| Compound | Symmetry | Case | Functional | Remark | Substitution energy E_sub [eV] |
|---|---|---|---|---|---|
| AgCrSSe | R3m | P substituting for Se, 1 in 7 | PET-OMat-S (machine-learned potential) | - | 0.5 |
| In2 Te6 Zn3 | No. 156 | Hg atom occupying an In lattice site (Hg_In) (4-fold site), 1 in 6 | rVV10 | - | 0.5 |
| Ca1 Cu1 P1 | No. 194 | Pb atom occupying a Cu lattice site (Pb_Cu), 1 in 8 | optB88-vdW | doubtful: it includes the strain energy of another functional's geometry | 2.8 |
| In6 S2 Se3 Te1 | - | P atom occupying a S lattice site (P_S) in a sheet, 1 in 6 | PBE+D4 | doubtful: it includes the strain energy of another functional's geometry | 2.1 |
| nevskite (BiSe) | - | Mo atom occupying a Bi lattice site (Mo_Bi) (site 1 of 3), 1 in 18 | rev-vdW-DF2 | - | 3.2 |
| Al1 Li1 S2 | No. 156 | Cd atom occupying an Al lattice site (Cd_Al), 1 in 9 | GGA-PBEsol | - | 1.6 |
| TiMoSi2 | Pmm2 | In substituting for Si (next to 2 Mo, 6 Si and 4 Ti), 1 in 16 | GGA-PBEsol | doubtful: it includes the strain energy of another functional's geometry | 1.7 |
| Li3 P1 Se4 | No. 121 | Zn atom occupying a Li lattice site (Zn_Li) (site 2 of 2), 1 in 12 | PBE+D3(BJ) | - | 2.0 |